DFT results

At the DFT (PBEsol) level, monoclinic Ca2Au2Cu3 [C2/m] (ε_[001] = +2.4%, uniaxial) shows a density of states within about 0.2 eV of the Fermi level of 0.319 states/eV per atom, an energy relative to the unstrained cell of 2.039 meV/atom and a uniaxial stress, positive in tension of 1.500 GPa.
According to WC, tetragonal BaMgPb [P4/nmm] has a density of states within about 0.2 eV of the Fermi level of 0.225 states/eV per atom.